With MACE-MPA-0 (machine-learned potential), we obtain for a (101) slab of Ge<sub>2</sub>LaMn<sub>2</sub> (I4/mmm, No. 139) (11.3 Å film) a surface energy of 1.22 J/m2.
Calculations on a (11-20) slab of Ge<sub>2</sub>Se<sub>2</sub>SnTe (P3m1, No. 156) (8.3 Å film) with PET-OMAD-S (machine-learned potential) yield a surface energy of 0.28 J/m2.
Calculations on a (010) slab of As<sub>3</sub>Ga<sub>4</sub>Sb (Cm, No. 8) (4.1 Å film) with SevenNet-l3i5 (machine-learned potential) yield a surface energy of 0.39 J/m2.
Calculations on a (11-20) slab of AsCdHgI (R3m, No. 160) (9.2 Å film) with DFT-PBE yield a surface energy of 0.11 J/m2.
With MACE-MPA-0 (machine-learned potential), we obtain for a (100) slab of Ag<sub>2</sub>Pd (C2/m, No. 12) (4.2 Å film) a surface energy of 1.15 J/m2.
Calculations on a (11-20) slab of Br<sub>2</sub>Cl<sub>3</sub>Li<sub>5</sub> (R-3m, No. 166) (5.4 Å film) with PET-MAD-S 1.6+D3(BJ) (machine-learned potential) yield a surface energy of 0.50 J/m2.
Calculations on a (11-20) slab of AlAs<sub>3</sub>GaIn (P3m1, No. 156) (6.1 Å film) with MACE-MPA-0+D3(BJ) (machine-learned potential) yield a surface energy of 0.76 J/m2.
Calculations on a (001) slab of CaMoO<sub>4</sub> (I4<sub>1</sub>/a, No. 88) (8.3 Å film) with DFT-r2SCAN yield a surface energy of 0.56 J/m2.
Calculations on the (11-20) surface of CoAlO3 (R-3) (4.8 Å film) with PBE+U (remark: doubtful: it includes the strain energy of another functional's geometry) yield a surface energy of 2.22 J/m2.
With DFT-PBE, we obtain for a (010) slab of AlMo<sub>3</sub> (Immm, No. 71) (8.8 Å film) (remark: doubtful: it includes the strain energy of another functional's geometry) a surface energy of 2.37 J/m2.
With DFT-PBE, we obtain for a (110) slab of GeSeSnTe (P4mm, No. 99) (11.8 Å film) (remark: doubtful: it includes the strain energy of another functional's geometry) a surface energy of 0.13 J/m2.
Calculations on a (001) slab of CrB-type CaSi (Cmcm, No. 63) (3.9 Å film) with DFT-PBEsol yield a surface energy of 0.96 J/m2.
With MACE-MPA-0 (machine-learned potential), we obtain for a (010) slab of CaSnSr (Pnma, No. 62) (5.1 Å film) a surface energy of 0.50 J/m2.
Calculations on the (001) surface of orthorhombic InS (Pnnm) (7.9 Å film) with DFT-PBEsol yield a surface energy of 0.37 J/m2.
With SevenNet-0 (machine-learned potential), we obtain for a (100) slab of NZr<sub>2</sub> (P4<sub>2</sub>/mnm, No. 136) (8.1 Å film) a surface energy of 1.69 J/m2.
With DFT-PBEsol, we obtain for a (11-20) slab of Hg<sub>2</sub>SSe (P3m1, No. 156) (8.5 Å film) a surface energy of 0.16 J/m2.
With DFT-PBEsol, we obtain for a (010) slab of AlAsGa<sub>2</sub>P<sub>2</sub> (Imm2, No. 44) (7.8 Å film) a surface energy of 0.84 J/m2.
Calculations on a (100) slab of HfO<sub>4</sub>Ti (C2/m, No. 12) (18.1 Å film) with DFT-r2SCAN (remark: doubtful: it includes the strain energy of another functional's geometry) yield a surface energy of 1.07 J/m2.
Calculations on a (010) slab of O<sub>5</sub>Ta<sub>2</sub> (Cmmm, No. 65) (19.5 Å film) with DFT-r2SCAN (remark: doubtful: it includes the strain energy of another functional's geometry) yield a surface energy of 0.79 J/m2.
With MACE-MPA-0+D3(BJ) (machine-learned potential), we obtain for a (110) slab of Cd<sub>3</sub>SSe<sub>2</sub> (Cmc2<sub>1</sub>, No. 36) (4.2 Å film) a surface energy of 0.39 J/m2.
With DFT-PBEsol, we obtain for a (100) slab of Cd<sub>3</sub>Os<sub>4</sub>Si<sub>3</sub> (C2/m, No. 12) (14.0 Å film) a surface energy of 1.42 J/m2.
With r2SCAN+rVV10, we obtain for a (001) slab of CoIrSi<sub>2</sub> (P2<sub>1</sub>, No. 4) (4.6 Å film) (remark: doubtful: it includes the strain energy of another functional's geometry) a surface energy of 1.89 J/m2.
With DFT-PBE, we obtain for a (110) slab of O<sub>2</sub>Si (I-4, No. 82) (12.5 Å film) a surface energy of 1.57 J/m2. In the lab, O2Si (amorphous) shows a mean surface energy of 0.26 J/m² (siloxane (Si-O-Si) surface).
With DFT-PBEsol, we obtain for a (11-20) slab of C<sub>2</sub>NbTa (R-3m, No. 166) (6.3 Å film) a surface energy of 3.54 J/m2.